Computed values

With PBEsol, we obtain for Sn2Cu2ScCa (P-3m1) an enthalpy of formation of -0.5 eV per atom. Calculations on WTaN2 (Pmn21) with HSE06 (remark: doubtful: it includes the strain energy of another functional's geometry) yield an enthalpy of formation of -0.3 eV per atom. Calculations on NiRuGe (P4/nmm) with SevenNet-0 (machine-learned potential) yield an enthalpy of formation of -0.3 eV per atom. With rVV10, we obtain for NbBTe (R-3m) an enthalpy of formation of -0.5 eV per atom. Calculations on ordered GaP0.5Sb0.5 (C2/m) with LDA (remark: doubtful: it includes the strain energy of another functional's geometry) yield an enthalpy of formation of 0.0 eV per atom. With r²SCAN-L, we obtain for Ni8YLaGe2 (Immm) (remark: doubtful: it includes the strain energy of another functional's geometry) an enthalpy of formation of -0.5 eV per atom. With AM05, we obtain for Mo2CuAl9 (P312) an enthalpy of formation of -0.2 eV per atom. With r2SCAN, we obtain for stannite SnZnAg2Te4 an enthalpy of formation of -0.3 eV per atom. With RPA@r²SCAN, we obtain for CsNaH4N2 (Pm) (remark: doubtful: it includes the strain energy of another functional's geometry) an enthalpy of formation of -0.3 eV per atom. Calculations on LiHF (C2/m) with rev-vdW-DF2 yield an enthalpy of formation of -2.0 eV per atom. With HSE06, we obtain for Zr4AsP3Te2Se2 (P1) an enthalpy of formation of -1.1 eV per atom. Calculations on Au2Pd (I4/mmm) with MACE-MPA-0 (machine-learned potential) yield an enthalpy of formation of -0.1 eV per atom. With r2SCAN, we obtain for CuAgY (I4mm) an enthalpy of formation of -0.2 eV per atom. Calculations on LaAgCuZn3 (P-6m2) with PET-MAD-S 1.6 (machine-learned potential) yield an enthalpy of formation of -0.3 eV per atom. With r2SCAN, we obtain for CoPtSr2Si2 (P-4m2) an enthalpy of formation of -0.6 eV per atom. Calculations on Ti3TaC2N2 (P3m1) with rev-vdW-DF2 (remark: doubtful: it includes the strain energy of another functional's geometry) yield an enthalpy of formation of -1.0 eV per atom.